Computed values

Task: estimate the GGA-PBEsol result for P42/nmc tetragonal ZrO<sub>2</sub> containing 6.25% cerium on the metal sites (in-plane cell vectors of the polar phase's (111) plane scaled by -2% biaxial strain, own orientation of lowest energy, one special quasi-random Zr<sub>30</sub>Ce<sub>2</sub>O<sub>64</sub> cell) (remark: the same calculation in r2SCAN+rVV10 missed its lab check; functionals disagree widely).
Answer: tr(ε^S)/3 (static, relative) 48.5, clamped static out-of-plane κ for a fourfold axis about 55° to the film normal 66.2, minimum principal static dielectric constant (clamped, constant strain) 20.8, ε<sub>2</sub>^S (static, ε<sub>1</sub>^S ≤ ε<sub>2</sub>^S ≤ ε<sub>3</sub>^S, principal values) 41.5 and largest principal static relative permittivity ε^S 83.1

Task: estimate the r2SCAN meta-GGA result for P42/nmc tetragonal Hf<sub>0.5</sub>Zr<sub>0.5</sub>O<sub>2</sub>, Ga on 18.8% of cation sites, compensating O vacancies on 4.69% of O sites (fully relaxed, single Hf<sub>13</sub>Zr<sub>13</sub>Ga<sub>6</sub>O<sub>61</sub> SQS) (remark: the same calculation in r2SCAN+rVV10 missed its lab check; the tetragonal cell is distorted, and is tetragonal only on average).
Answer: tr(ε^S)/3 (static, relative) 25.3, minimum principal static dielectric constant (clamped, constant strain) 19.0, ε<sub>2</sub>^S (static, ε<sub>1</sub>^S ≤ ε<sub>2</sub>^S ≤ ε<sub>3</sub>^S, principal values) 26.5 and largest principal static relative permittivity ε^S 30.6

Task: estimate the r2SCAN meta-GGA result for P21/c monoclinic Hf<sub>0.5</sub>Zr<sub>0.5</sub>O<sub>2</sub> with 12.5% Al and 6.25% Ge cation-site substitution and 3.12% compensating O-site vacancies (fully relaxed, single Hf<sub>13</sub>Zr<sub>13</sub>Al<sub>4</sub>Ge<sub>2</sub>O<sub>62</sub> SQS).
Answer: tr(ε^S)/3 (static, relative) 18.8, minimum principal static dielectric constant (clamped, constant strain) 16.7, ε<sub>2</sub>^S (static, ε<sub>1</sub>^S ≤ ε<sub>2</sub>^S ≤ ε<sub>3</sub>^S, principal values) 19.1 and largest principal static relative permittivity ε^S 20.4

Q: What does DFT-LDA give for polar orthorhombic (Pca21) Hf0.5Zr0.5O2 with Ba on 6.25% of the cation sites and compensating vacancies on 3.12% of the O sites ((001) film at -2% biaxial strain, one quasi-random Hf15Zr15Ba2O62 cell) (remark: not checked against measurements)?
A: The tr(ε^S)/3 (static, relative) is 22.1, the static dielectric constant normal to the film at fixed strain is 25.2, the ε<sub>∞</sub> (mean) is 5.30, the static relative permittivity ε<sub>r</sub> along the long axis a at constant strain is 19.4, the static dielectric constant along b at fixed strain is 21.7 and the low-frequency dielectric constant along [001], the polar axis, at constant strain is 25.2.

Q: What does GGA-PBEsol give for P42/nmc tetragonal Hf<sub>0.5</sub>Zr<sub>0.5</sub>O<sub>2</sub>, Gd on 6.25% of cation sites, compensating O vacancies on 1.56% of O sites (in-plane cell vectors of the polar phase's (001) plane scaled by +3% biaxial strain, own orientation of lowest energy, one special quasi-random Hf<sub>15</sub>Zr<sub>15</sub>Gd<sub>2</sub>O<sub>63</sub> cell) (remark: the same calculation in r2SCAN+rVV10 missed its lab check; the tetragonal cell is distorted, and is tetragonal only on average)?
A: The tr(ε^S)/3 (static, relative) is 26.4, the strain-clamped static relative permittivity normal to the film, fourfold axis perpendicular to the film normal is 25.9, the minimum principal static dielectric constant (clamped, constant strain) is 22.9, the ε<sub>2</sub>^S (static, ε<sub>1</sub>^S ≤ ε<sub>2</sub>^S ≤ ε<sub>3</sub>^S, principal values) is 26.2 and the largest principal static relative permittivity ε^S is 30.2.

Q: What does DFT-LDA give for tetragonal (P42/nmc) Hf0.5Zr0.5O2 with S on 3.12% of the anion sites (fully relaxed, single Hf<sub>16</sub>Zr<sub>16</sub>O<sub>62</sub>S<sub>2</sub> SQS) (remark: the same calculation in r2SCAN+rVV10 missed its lab check; the tetragonal cell is distorted, and is tetragonal only on average; the cell is held, and may deform if free; functionals disagree widely)?
A: The tr(ε^S)/3 (static, relative) is 46.2, the minimum principal static dielectric constant (clamped, constant strain) is 20.2, the ε<sub>2</sub>^S (static, ε<sub>1</sub>^S ≤ ε<sub>2</sub>^S ≤ ε<sub>3</sub>^S, principal values) is 48.6 and the largest principal static relative permittivity ε^S is 69.8.

Task: estimate the GGA-PBEsol result for monoclinic (P21/c) ZrO2 (clamped to the polar phase's (011) plane at +2% biaxial strain, in its own lowest orientation) (remark: not checked against measurements).
Answer: tr(ε^S)/3 (static, relative) 23.0, static permittivity normal to the film (at fixed strain, with its long axis at about 45° to the film's normal, its twofold axis in the film's plane and the normal within its obtuse angle) 24.2, ε<sub>∞</sub> (mean) 5.56, minimum principal static dielectric constant (clamped, constant strain) 20.4, ε<sub>2</sub>^S (static, ε<sub>1</sub>^S ≤ ε<sub>2</sub>^S ≤ ε<sub>3</sub>^S, principal values) 23.7 and largest principal static relative permittivity ε^S 24.9

Q: What does GGA-PBEsol give for rocksalt MgO with 1 Mg replaced by Be in a supercell of 16 formula units ((111) film clamped to the lattice of TiN, space group Cm, pseudocubic axes a ≤ b ≤ c, single domain at 0 K and fixed strain) (remark: the same calculation in r2SCAN+rVV10 missed its lab check; r2SCAN+rVV10 misses the rise in permittivity seen in real (Be,Mg)O films)?
A: The avg. static dielectric constant κ is 10.5, the through-thickness static relative permittivity is 10.4, the a-axis static dielectric constant is 10.5, the b-axis static k value is 10.5 and the c-axis static κ is 10.5.

Q: What does DFT-LDA give for the polar Pca2₁ phase of ZrO<sub>2</sub> with 12.5 cat.% Gd and compensating vacancies on 3.12% of O sites ((111)-oriented film at 0% biaxial strain, single Zr<sub>28</sub>Gd<sub>4</sub>O<sub>62</sub> special quasirandom structure) (remark: not checked against measurements; a more distorted form of the stress-free polar phase is lower)?
A: The tr(ε^S)/3 (static, relative) is 32.0, the static dielectric constant normal to the film at fixed strain is 29.1, the ε<sub>∞</sub> (mean) is 5.30, the static relative permittivity ε<sub>r</sub> along the long axis a at constant strain is 20.9, the static dielectric constant along b at fixed strain is 27.2 and the low-frequency dielectric constant along [001], the polar axis, at constant strain is 47.9.

Task: estimate the DFT-LDA result for monoclinic Hf<sub>0.5</sub>Zr<sub>0.5</sub>O<sub>2</sub> (P21/c) (in-plane cell vectors of the polar phase's (111) plane scaled by +1% biaxial strain, own orientation of lowest energy, one special quasi-random Hf<sub>16</sub>Zr<sub>16</sub>O<sub>64</sub> cell) (remark: not checked against measurements).
Answer: tr(ε^S)/3 (static, relative) 19.6, static relative permittivity perpendicular to the film plane, strain held fixed, long axis inclined about 55° and twofold axis about 55° to the normal, the normal within the obtuse monoclinic angle 20.5, ε<sub>∞</sub> (mean) 5.34, minimum principal static dielectric constant (clamped, constant strain) 17.0, ε<sub>2</sub>^S (static, ε<sub>1</sub>^S ≤ ε<sub>2</sub>^S ≤ ε<sub>3</sub>^S, principal values) 20.2 and largest principal static relative permittivity ε^S 21.5

Task: estimate the r2SCAN+rVV10 result for tetragonal (P42/nmc) ZrO2 with Si on 6.25% of the cation sites (clamped to the polar phase's (001) plane at +2% biaxial strain, in its own lowest orientation, one quasi-random Zr30Si2O64 cell) (remark: this method missed its lab check; the tetragonal cell is distorted, and is tetragonal only on average).
Answer: tr(ε^S)/3 (static, relative) 26.4, strain-clamped static relative permittivity normal to the film, fourfold axis perpendicular to the film normal 30.5, minimum principal static dielectric constant (clamped, constant strain) 19.0, ε<sub>2</sub>^S (static, ε<sub>1</sub>^S ≤ ε<sub>2</sub>^S ≤ ε<sub>3</sub>^S, principal values) 27.5 and largest principal static relative permittivity ε^S 32.6

Q: What does r2SCAN+rVV10 give for polar orthorhombic (Pca21) HfO2 with La on 12.5% of the cation sites and compensating vacancies on 3.12% of the O sites ((001) film at 0% biaxial strain, one quasi-random Hf28La4O62 cell) (remark: not checked against measurements)?
A: The tr(ε^S)/3 (static, relative) is 24.1, the static dielectric constant normal to the film at fixed strain is 26.5, the ε<sub>∞</sub> (mean) is 4.66, the static relative permittivity ε<sub>r</sub> along the long axis a at constant strain is 22.0, the static dielectric constant along b at fixed strain is 23.8 and the low-frequency dielectric constant along [001], the polar axis, at constant strain is 26.5.

Task: estimate the r2SCAN+rVV10 result for the polar Pca2₁ phase of Hf<sub>0.5</sub>Zr<sub>0.5</sub>O<sub>2</sub> with 3.12 cat.% Ba and compensating vacancies on 1.56% of O sites (fully relaxed, single Zr<sub>16</sub>Hf<sub>15</sub>BaO<sub>63</sub> SQS).
Answer: tr(ε^S)/3 (static, relative) 23.3, static relative permittivity ε<sub>r</sub> along the long axis a at constant strain 20.6, static dielectric constant along b at fixed strain 24.4 and low-frequency dielectric constant along [001], the polar axis, at constant strain 25.0

Q: What does DFT-LDA give for zirconium-alloyed rutile TiO<sub>2</sub> containing 1 Zr in place of Ti per 8 formula units ((110) film clamped to the lattice of IrO2, space group P1, the ideal rutile cell's axes a ≤ b, single domain at 0 K and fixed strain) (remark: the same calculation in r2SCAN+rVV10 missed its lab check; for one orientation of the dopants; the cell is polar, so this may be a frozen ferroelectric's response; undoped rutile TiO2 comes out much too soft)?
A: The avg. static dielectric constant κ is 234, the through-thickness static relative permittivity is 171, the a-axis static dielectric constant is 184, the b-axis static k value is 179 and the c-axis static κ is 338.

Task: estimate the GGA-PBEsol result for (Y,Sc):Hf<sub>0.5</sub>Zr<sub>0.5</sub>O<sub>2</sub>, tetragonal P42/nmc, 6.25% Y plus 6.25% Sc cation-site substitution with compensating vacancies on 3.12% of O sites (fully relaxed, single Hf<sub>14</sub>Zr<sub>14</sub>Y<sub>2</sub>Sc<sub>2</sub>O<sub>62</sub> SQS) (remark: the same calculation in r2SCAN+rVV10 missed its lab check; the tetragonal cell is distorted, and is tetragonal only on average).
Answer: tr(ε^S)/3 (static, relative) 35.4, minimum principal static dielectric constant (clamped, constant strain) 22.9, ε<sub>2</sub>^S (static, ε<sub>1</sub>^S ≤ ε<sub>2</sub>^S ≤ ε<sub>3</sub>^S, principal values) 38.1 and largest principal static relative permittivity ε^S 45.2

Task: estimate the r2SCAN meta-GGA result for P42/nmc tetragonal ZrO<sub>2</sub>, Er on 6.25% of cation sites, compensating O vacancies on 1.56% of O sites (in-plane cell vectors of the polar phase's (111) plane scaled by 0% biaxial strain, own orientation of lowest energy, one special quasi-random Zr<sub>30</sub>Er<sub>2</sub>O<sub>63</sub> cell) (remark: the same calculation in r2SCAN+rVV10 missed its lab check).
Answer: tr(ε^S)/3 (static, relative) 44.8, clamped static out-of-plane κ for a fourfold axis about 55° to the film normal 43.4, minimum principal static dielectric constant (clamped, constant strain) 20.3, ε<sub>2</sub>^S (static, ε<sub>1</sub>^S ≤ ε<sub>2</sub>^S ≤ ε<sub>3</sub>^S, principal values) 56.6 and largest principal static relative permittivity ε^S 57.6

Task: estimate the DFT-LDA result for layer-doped t-ZrO<sub>2</sub> (P42/nmc, Sr cation fraction 6.25%, adjacent cation planes parallel to the polar phase's ac plane filled in succession, charge compensated by vacancies on 3.12% of the O sublattice) (fully relaxed Zr<sub>30</sub>Sr<sub>2</sub>O<sub>62</sub> supercell) (remark: the same calculation in r2SCAN+rVV10 missed its lab check).
Answer: tr(ε^S)/3 (static, relative) 32.9, minimum principal static dielectric constant (clamped, constant strain) 29.3, ε<sub>2</sub>^S (static, ε<sub>1</sub>^S ≤ ε<sub>2</sub>^S ≤ ε<sub>3</sub>^S, principal values) 33.8 and largest principal static relative permittivity ε^S 35.5

Task: estimate the GGA-PBEsol result for P42/nmc tetragonal HfO<sub>2</sub>, Sr on 6.25% of cation sites, compensating O vacancies on 3.12% of O sites (in-plane cell vectors of the polar phase's (111) plane scaled by -2% biaxial strain, own orientation of lowest energy, one special quasi-random Hf<sub>30</sub>Sr<sub>2</sub>O<sub>62</sub> cell) (remark: the same calculation in r2SCAN+rVV10 missed its lab check; the tetragonal cell is distorted, and is tetragonal only on average).
Answer: tr(ε^S)/3 (static, relative) 28.9, clamped static out-of-plane κ for a fourfold axis about 55° to the film normal 29.1, minimum principal static dielectric constant (clamped, constant strain) 25.7, ε<sub>2</sub>^S (static, ε<sub>1</sub>^S ≤ ε<sub>2</sub>^S ≤ ε<sub>3</sub>^S, principal values) 29.6 and largest principal static relative permittivity ε^S 31.3

Task: estimate the DFT-LDA result for perovskite-type SrTiO<sub>3</sub> in which barium replaces 1 of the strontium atoms in 4 formula units ((111) film at +2% biaxial strain, space group Pm, pseudocubic axes a ≤ b ≤ c, single domain at 0 K and fixed strain) (remark: the same calculation in r2SCAN+rVV10 missed its lab check; for one orientation of the dopants; the cell is polar, so this may be a frozen ferroelectric's response; its symmetry isn't settled; omits the quantum motion that keeps real SrTiO3 non-polar).
Answer: avg. static dielectric constant κ 130, through-thickness static relative permittivity 96.6, a-axis static dielectric constant 82.2, b-axis static k value 153 and c-axis static κ 153

Task: estimate the GGA-PBEsol result for P42/nmc tetragonal Hf<sub>0.5</sub>Zr<sub>0.5</sub>O<sub>2</sub> containing 6.25% titanium on the metal sites (in-plane cell vectors of the polar phase's (001) plane scaled by -3% biaxial strain, own orientation of lowest energy, one special quasi-random Hf<sub>15</sub>Zr<sub>15</sub>Ti<sub>2</sub>O<sub>64</sub> cell) (remark: the same calculation in r2SCAN+rVV10 missed its lab check; the tetragonal cell is distorted, and is tetragonal only on average).
Answer: tr(ε^S)/3 (static, relative) 43.0, static relative permittivity perpendicular to the film (constant strain, fourfold axis normal to the film) 19.2, minimum principal static dielectric constant (clamped, constant strain) 19.0, ε<sub>2</sub>^S (static, ε<sub>1</sub>^S ≤ ε<sub>2</sub>^S ≤ ε<sub>3</sub>^S, principal values) 48.7 and largest principal static relative permittivity ε^S 61.3

Task: estimate the GGA-PBEsol result for monoclinic (P21/c) HfO2 with Al on 6.25% of the cation sites and P on 6.25% of the cation sites (stress-free, one quasi-random Hf28Al2P2O64 cell).
Answer: tr(ε^S)/3 (static, relative) 17.4, minimum principal static dielectric constant (clamped, constant strain) 14.9, ε<sub>2</sub>^S (static, ε<sub>1</sub>^S ≤ ε<sub>2</sub>^S ≤ ε<sub>3</sub>^S, principal values) 17.2 and largest principal static relative permittivity ε^S 20.0

Q: What does DFT-LDA give for the polar Pca2₁ phase of Hf<sub>0.5</sub>Zr<sub>0.5</sub>O<sub>2</sub> with 6.25 cat.% Y and compensating vacancies on 1.56% of O sites ((001)-oriented film at +1% biaxial strain, single Hf<sub>15</sub>Zr<sub>15</sub>Y<sub>2</sub>O<sub>63</sub> special quasirandom structure) (remark: not checked against measurements)?
A: The tr(ε^S)/3 (static, relative) is 23.6, the static dielectric constant normal to the film at fixed strain is 24.5, the ε<sub>∞</sub> (mean) is 5.24, the static relative permittivity ε<sub>r</sub> along the long axis a at constant strain is 20.6, the static dielectric constant along b at fixed strain is 25.7 and the low-frequency dielectric constant along [001], the polar axis, at constant strain is 24.5.

Task: estimate the DFT-LDA result for P42/nmc tetragonal ZrO<sub>2</sub>, Mn on 9.38% of cation sites, compensating O vacancies on 4.69% of O sites (fully relaxed, single Zr<sub>29</sub>Mn<sub>3</sub>O<sub>61</sub> SQS) (remark: the same calculation in r2SCAN+rVV10 missed its lab check; an electronic state is unsure).
Answer: tr(ε^S)/3 (static, relative) 40.5, minimum principal static dielectric constant (clamped, constant strain) 23.8, ε<sub>2</sub>^S (static, ε<sub>1</sub>^S ≤ ε<sub>2</sub>^S ≤ ε<sub>3</sub>^S, principal values) 43.0 and largest principal static relative permittivity ε^S 54.7

Task: estimate the GGA-PBEsol result for a rutile-type TiO<sub>2</sub>–GeO<sub>2</sub> superlattice with (110) interfaces (2 and 1 cation planes in turn, stress-free, space group Cmmm, the ideal rutile cell's axes a ≤ b, single domain at 0 K and fixed strain) (remark: the same calculation in r2SCAN+rVV10 missed its lab check; undoped rutile TiO2 comes out much too soft).
Answer: avg. static dielectric constant κ 211, out-of-plane ε<sub>s</sub> 43.0, a-axis static dielectric constant 67.3, b-axis static k value 67.3 and c-axis static κ 499

Q: What does GGA-PBEsol give for P42/nmc tetragonal Hf<sub>0.75</sub>Zr<sub>0.25</sub>O<sub>2</sub>, La on 12.5% of cation sites, compensating O vacancies on 3.12% of O sites (fully relaxed, single Hf<sub>21</sub>Zr<sub>7</sub>La<sub>4</sub>O<sub>62</sub> SQS) (remark: the same calculation in r2SCAN+rVV10 missed its lab check; the tetragonal cell is distorted, and is tetragonal only on average; nearer to cubic than to tetragonal)?
A: The tr(ε^S)/3 (static, relative) is 33.7, the minimum principal static dielectric constant (clamped, constant strain) is 29.4, the ε<sub>2</sub>^S (static, ε<sub>1</sub>^S ≤ ε<sub>2</sub>^S ≤ ε<sub>3</sub>^S, principal values) is 30.4 and the largest principal static relative permittivity ε^S is 41.2.

Task: estimate the r2SCAN meta-GGA result for (Al,Si):Hf<sub>0.5</sub>Zr<sub>0.5</sub>O<sub>2</sub>, tetragonal P42/nmc, 12.5% Al plus 6.25% Si cation-site substitution with compensating vacancies on 3.12% of O sites (fully relaxed, single Hf<sub>13</sub>Zr<sub>13</sub>Al<sub>4</sub>Si<sub>2</sub>O<sub>62</sub> SQS) (remark: the same calculation in r2SCAN+rVV10 missed its lab check; the tetragonal cell is distorted, and is tetragonal only on average; linear only in small fields).
Answer: tr(ε^S)/3 (static, relative) 24.5, minimum principal static dielectric constant (clamped, constant strain) 19.5, ε<sub>2</sub>^S (static, ε<sub>1</sub>^S ≤ ε<sub>2</sub>^S ≤ ε<sub>3</sub>^S, principal values) 26.1 and largest principal static relative permittivity ε^S 28.1

Task: estimate the GGA-PBEsol result for P21/c-phase Hf<sub>0.5</sub>Zr<sub>0.5</sub>O<sub>2</sub> doped with lanthanum (6.25% of cations), with oxygen vacancies on 1.56% of oxygen sites for charge compensation and on another 3.12% without compensation (fully relaxed, single Hf<sub>15</sub>Zr<sub>15</sub>La<sub>2</sub>O<sub>61</sub> SQS) (remark: not checked against measurements; the gap is narrow, which makes responses unsure).
Answer: tr(ε^S)/3 (static, relative) 21.2, ε<sub>∞</sub> (mean) 6.10, minimum principal static dielectric constant (clamped, constant strain) 17.3, ε<sub>2</sub>^S (static, ε<sub>1</sub>^S ≤ ε<sub>2</sub>^S ≤ ε<sub>3</sub>^S, principal values) 21.8 and largest principal static relative permittivity ε^S 24.6

Task: estimate the r2SCAN meta-GGA result for the polar Pca2₁ phase of ZrO<sub>2</sub> with 6.25 cat.% Y and compensating vacancies on 1.56% of O sites ((111)-oriented film at -2% biaxial strain, single Zr<sub>30</sub>Y<sub>2</sub>O<sub>63</sub> special quasirandom structure) (remark: not checked against measurements).
Answer: tr(ε^S)/3 (static, relative) 25.1, static dielectric constant normal to the film at fixed strain 25.7, ε<sub>∞</sub> (mean) 4.95, static relative permittivity ε<sub>r</sub> along the long axis a at constant strain 20.7, static dielectric constant along b at fixed strain 25.7 and low-frequency dielectric constant along [001], the polar axis, at constant strain 28.9

Task: estimate the DFT-LDA result for P21/c ZrO<sub>2</sub> with 6.25% of the cations replaced by Sc, charge-balanced by O vacancies at 1.56% site concentration (in-plane cell vectors of the polar phase's (001) plane scaled by -1% biaxial strain, own orientation of lowest energy, one special quasi-random Zr<sub>30</sub>Sc<sub>2</sub>O<sub>63</sub> cell) (remark: not checked against measurements).
Answer: tr(ε^S)/3 (static, relative) 18.6, static relative permittivity perpendicular to the film plane, strain held fixed, long axis along the normal and twofold axis lying in the plane 15.8, ε<sub>∞</sub> (mean) 5.26, minimum principal static dielectric constant (clamped, constant strain) 15.7, ε<sub>2</sub>^S (static, ε<sub>1</sub>^S ≤ ε<sub>2</sub>^S ≤ ε<sub>3</sub>^S, principal values) 19.5 and largest principal static relative permittivity ε^S 20.4

Q: What does r2SCAN+rVV10 give for polar orthorhombic (Pca21) HfO2 with Ca on 3.12% of the cation sites and compensating vacancies on 1.56% of the O sites ((111) film at 0% biaxial strain, one quasi-random Hf31CaO63 cell) (remark: not checked against measurements)?
A: The tr(ε^S)/3 (static, relative) is 20.9, the static dielectric constant normal to the film at fixed strain is 21.2, the ε<sub>∞</sub> (mean) is 4.67, the static relative permittivity ε<sub>r</sub> along the long axis a at constant strain is 18.7, the static dielectric constant along b at fixed strain is 22.2 and the low-frequency dielectric constant along [001], the polar axis, at constant strain is 21.8.

Task: estimate the GGA-PBEsol result for P21/c Hf<sub>0.5</sub>Zr<sub>0.5</sub>O<sub>2</sub> with 3.12% of the cations replaced by Ba, charge-balanced by O vacancies at 1.56% site concentration (in-plane cell vectors of the polar phase's (001) plane scaled by -1% biaxial strain, own orientation of lowest energy, one special quasi-random Zr<sub>16</sub>Hf<sub>15</sub>BaO<sub>63</sub> cell) (remark: not checked against measurements).
Answer: tr(ε^S)/3 (static, relative) 19.3, static relative permittivity perpendicular to the film plane, strain held fixed, long axis along the normal and twofold axis lying in the plane 16.5, ε<sub>∞</sub> (mean) 5.15, minimum principal static dielectric constant (clamped, constant strain) 16.0, ε<sub>2</sub>^S (static, ε<sub>1</sub>^S ≤ ε<sub>2</sub>^S ≤ ε<sub>3</sub>^S, principal values) 20.7 and largest principal static relative permittivity ε^S 21.0

Q: What does HSE06 hybrid DFT give for tetragonal (P42/nmc) ZrO<sub>2</sub> with Ge on 6.25% of the cation sites, the dopants occupying adjacent cation planes in turn, normal to the b axis of the polar phase (fully relaxed Zr<sub>30</sub>Ge<sub>2</sub>O<sub>64</sub> supercell) (remark: the same calculation in r2SCAN+rVV10 missed its lab check)?
A: The tr(ε^S)/3 (static, relative) is 38.0, the minimum principal static dielectric constant (clamped, constant strain) is 20.3, the ε<sub>2</sub>^S (static, ε<sub>1</sub>^S ≤ ε<sub>2</sub>^S ≤ ε<sub>3</sub>^S, principal values) is 44.5 and the largest principal static relative permittivity ε^S is 49.1.